Calculated properties

Crystal & Space group & Theory & Figure of merit zT at 600 K and optimal hole doping, with κl scaled from its 300 K value \\
\hline
MgB4 (magnesium tetraboride) & Pnma & derived from AMSET without the carriers' screening of phonons (r2SCAN's bands fitted to HSE06's, with spin-orbit coupling), and from the phonons' Boltzmann equation (r2SCAN) & 0.067 \\